Computed values

Crystal & Functional & Remark & Result \\
\hline
dissociation of adsorbed Ru(CH2CHCHCH2) into Ru* and CH2CHCHCH2* on Ru(10-15) & harmonic transition-state theory on optB88-vdW//rev-vdW-DF2 & the same calculation in rev-vdW-DF2 missed its lab check on barriers & decadic logarithm of the forward rate coefficient in s⁻¹ at 200 °C 5.0; decadic logarithm of the forward rate coefficient in s⁻¹ at 300 °C 6.4; decadic logarithm of the forward rate coefficient in s⁻¹ at 400 °C 7.4; log10 kb (s⁻¹ per site, unit coverages) at 300 °C 5.1 \\
reaction BH3* + I* → BH2* + HI* on the Mo(321) surface & harmonic transition-state theory on rev-vdW-DF2 & this method missed its lab check on barriers & lg(kf/s⁻¹) at 200 °C, site-normalised, unit coverages -12.9; lg(kf/s⁻¹) at 300 °C, site-normalised, unit coverages -8.2; lg(kf/s⁻¹) at 400 °C, site-normalised, unit coverages -4.9; log10 kb (s⁻¹ per site, unit coverages) at 300 °C 7.1 \\